Computed values

| formula | case | functional | remark | result |
|---|---|---|---|---|
| amorphous Al2O3 (7.2 OH per nm²) after chemisorption of CoCp2 as O-Co(C5H5)* at O-H* sites with release of CpH | reaction Co(C5H5)* + H2 → CoH* + CpH, cell footprint 1.11 nm² | r2SCAN+rVV10 | one patch of a glass that a learned potential made; the precursor's own reaction is doubtful; the reference surface isn't in its lowest form; the reference surface relaxed to a lower form; the slab has a lower form; the surface rearranged as it relaxed | dTS(H–C) of the bond formed in the reaction 1.50 Å; dTS(Co–H) of the bond formed in the reaction 1.47 Å; H-H distance at the transition state, for a bond that the reaction breaks 1.92 Å; Co-C interatomic distance at the TS geometry (min. of 5 bonds broken in the reaction) 2.02 Å; longest cobalt–carbon distance in the transition state among the 5 such bonds broken in the reaction 2.12 Å; lower bound on the imaginary frequency of the transition state 651 cm-1 |
| amorphous HfO2 with 6.7 OH per nm² | reaction C4H11O3Si* + H* → C4H10 + H2O3Si* at a full inhibitor layer of butyltrihydroxysilane (bound by Si(nBu)(OH)3 + OH* → SiC4H11O3* + H2O; 4.2 per nm²), 1.19 nm² cell | r2SCAN+rVV10 | one patch of a glass that a learned potential made; other bonds change too | dTS(H–C) of the bond formed in the reaction 1.21 Å; Si–C separation at the saddle point for the bond that breaks 2.11 Å; O–H separation at the saddle point for the bond that breaks 1.68 Å; lower bound on the imaginary frequency of the transition state 339 cm-1 |
| NH2-functionalized α-cristobalite SiO2(101) (4.9 groups nm⁻²) | reaction N-H* + HfCp(NMe2)3 → N-Hf(NMe2)3* + CpH (HfCp(NMe2)3 = (cyclopentadienyl)tris(dimethylamido)hafnium), cell footprint 1.63 nm² | r2SCAN+rVV10 | the slab has a lower form; the surface is metastable, as it has a lower form | dTS(H–C) of the bond formed in the reaction 1.26 Å; dTS(Hf–N) of the bond formed in the reaction 2.25 Å; N–H separation at the saddle point for the bond that breaks 1.55 Å; lower bound on the imaginary frequency of the transition state 581 cm-1 |
| β-Si3N4(0001) with 6.0 OH and 6.0 NH per nm² | reaction O-H* + Ru(C6H6)(chd) → O-Ru(chd)(C6H6·H)* (Ru(C6H6)(chd) = (benzene)(1,3-cyclohexadiene)ruthenium), 1.50 nm² cell | r2SCAN+rVV10 | the slab has a lower form | dTS(H–C) of the bond formed in the reaction 1.14 Å; dTS(Ru–O) of the bond formed in the reaction 3.47 Å; O–H separation at the saddle point for the bond that breaks 1.86 Å; lower bound on the imaginary frequency of the transition state 110 cm-1 |